Computed values

1. polar Pca2₁ phase of HfO₂ with 3.12 cat.% Ca and compensating vacancies on 1.56% of O sites, (001) film, -2% epitaxial strain, one Hf₃₁CaO₆₃ SQS supercell: PBEsol (remark: not checked against measurements) orientationally averaged static dielectric constant, clamped cell 20.7, through-thickness static dielectric constant at fixed strain 21.9, mean electronic dielectric constant 5.08, static k value along the long a-axis at fixed strain 18.5, ε22^S (static) 21.7, εcc(0) at fixed strain, c being the polar axis 21.9
2. clean Mo(110) surface, reaction MoCl5 → MoCl4* + Cl* at a full inhibitor layer of pivalic acid (bound by tBuCOOH → C5H9O* + O* + ½ H2; 2.6 per nm²), less one molecule per cell,, 10 Pa gas pressure, 1.54 nm² cell: transition-state theory on r2SCAN+rVV10 (remark: not checked against measurements; an upper limit; with estimated vibrations) base-10 logarithm of the per-site net rate in s⁻¹ at 250 °C, assuming no competing reactions 4.1, base-10 logarithm of the per-site net rate in s⁻¹ at 400 °C, assuming no competing reactions 4.1, base-10 logarithm of the per-site net rate in s⁻¹ at 550 °C, assuming no competing reactions 4.0
3. 4H-SiC [P6₃mc, no. 186], W_Si center, polytype 4H, quasicubic silicon lattice site, charge-neutral with 2 unpaired electrons: HSE06 (partly with r2SCAN force constants) + T-matrix (remark: not checked against measurements; leaves out scattering by the defect's spin or reorientation; from a small supercell, whose images affect the defect strongly) resonance frequency for phonon scattering 2.6 THz
4. wurtzite Al0.75Sc0.25N with Y on 8.33% of the cation sites, (0001) film at +3% biaxial strain, one quasi-random Al32Sc12Y4N48 cell: LDA (remark: not checked against measurements) static relative permittivity εr normal to c at constant strain 10.55, static dielectric constant along c at fixed strain 17.27
5. gas-phase reaction BBr3 + H2O → BBr2(OH) + HBr: transition-state theory on PBE0-D3(BJ) (remark: not checked against measurements; the barrier from the reactants' complex may be much higher) log10 k_eff (s⁻¹) per molecule at 100 Pa co-reactant pressure and 200 °C 0.6, log10 k_eff (s⁻¹) per molecule at 100 Pa co-reactant pressure and 300 °C 1.0, log10 k_eff (s⁻¹) per molecule at 100 Pa co-reactant pressure and 400 °C 1.3
6. Cl-covered Ge(100) at 6.3 Cl atoms/nm², starting from the clean p(2×2) buckled-dimer surface, removal of one surface atom as GeCl(g), A = 1.28 nm² per surface cell: RPBE//r2SCAN+rVV10 (remark: not checked against measurements; an upper bound) E_rem, lowest value among the sites found, any ligands sourced from the surface 3.30 eV
7. gas-phase reaction MoO2(NMe2)2 → MoO2(NMe2) + NMe2: a collision-limit estimate on ωB97M-V//PBE0-D3(BJ) (remark: not checked against measurements) log10 of the upper-bound first-order rate constant (s⁻¹) in the high-pressure limit at 200 °C -14.7, log10 of the upper-bound first-order rate constant (s⁻¹) in the high-pressure limit at 300 °C -8.6, log10 of the upper-bound first-order rate constant (s⁻¹) in the high-pressure limit at 400 °C -4.4
8. non-crystalline In–Ga–Zn oxide with [In]:[Ga]:[Zn] = 2:2:1, O atom (bonded to 2 In, 1 Ga and 1 Zn at 1.95 to 2.15 Å), non-defective cell, melt-quench realization 6: r2SCAN with semicore states (remark: such values missed their lab check; a learned potential made the glass) ¹⁷O quadrupolar coupling constant C_Q -2.00 MHz
9. freestanding HfO₂ membrane with (011) faces and 8 cation layers, derived from the monoclinic P21/c polymorph, 2-by-1 cell, both faces clean: one-shot HSE06 on r2SCAN+rVV10 orbitals and geometries (remark: not checked against measurements) γ_surf (mean of both faces) 1.61 J m⁻², excess energy over the monoclinic bulk crystal (space group P21/c) 469.3 meV per cation
10. clean Ru(0001) surface, reaction tBuCOOH → O2CtBu* + H* (by O-H scission; tBuCOOH = pivalic acid), slab cell with a surface area of 1.01 nm²: r2SCAN+rVV10 dTS(O–H) of the bond cleaved in the reaction 1.26 Å, lower bound on the imaginary frequency along the reaction coordinate at the transition state 1131 1/cm, ZPE(TS) − ZPE(separated reactants) -0.20 eV
11. amorphous InGaZnO4, O atom (bonded to 2 In and 2 Zn; 3.78 Å from the defect) at interstitial H (charge -1; as H on metal; nearest metals Ga at 1.6 Å, Zn at 1.8 Å, Zn at 2.9 Å, Zn at 3.2 Å and Zn at 3.3 Å): HSE06 on r2SCAN geometries (remark: such values missed their lab check; a learned potential made the glass; the structure isn't a minimum in HSE06; usually not the lowest form at this charge; the sign means little, as η is near 1) ¹⁷O quadrupolar coupling constant C_Q 2.03 MHz
12. free-standing β-Ga₂O₃ (001) slab (C2/m phase) with 6 cation layers, clean surfaces, biaxial strain ε = -2%, indices of the 12.2 × 3.0 × 5.8 Å bulk cell: one-shot HSE06 on r2SCAN+rVV10 orbitals and geometries (remark: not checked against measurements; the k-mesh can miss a band edge) average bulk-based EA of the two surfaces 4.91 eV